Computed values

Formula & Case & Method & Remark & Sublimation entropy at 298 K and 1 bar [J/(mol K)] \\
\hline
sublimation 1/2 Y2(OtBu)2(C5H5)4(s) → YC14H19O(g) & molecular crystal, space group P21/c, 2 formula units per primitive cell, hypothetical packing copied from the Er analogue & rev-vdW-DF2 & this method missed its lab check on differences between like compounds; probably too high, as the crystal has no thermal expansion or disorder; a very soft mode may overstate the entropy and pressure & 274 \\
solid C16H41N3Si3 (SMILES CC(C)N=C(N(C(C)C)[Si](C)(C)C)N([Si](C)(C)C)[Si](C)(C)C) & molecular crystal, space group P-1, 2 formula units per primitive cell & rev-vdW-DF2 & this method missed its lab check on differences between like compounds; probably too high, as the crystal has no thermal expansion or disorder & 220 \\
crystalline W(C$_{5}$H4tBu)2H$_{2}$ & molecular crystal, space group P-1, 2 formula units per primitive cell, hypothetical packing copied from the Mo analogue & rev-vdW-DF2 & this method missed its lab check on differences between like compounds; probably too high, as the crystal has no thermal expansion or disorder & 231 \\
the sublimation 2 HgI2(s) → Hg2I4(g) & layered structure, space group I41/amd, 8 formula units per primitive cell & rev-vdW-DF2 & this method missed its lab check on differences between like compounds; probably too high, as the crystal has no thermal expansion or disorder & 213 \\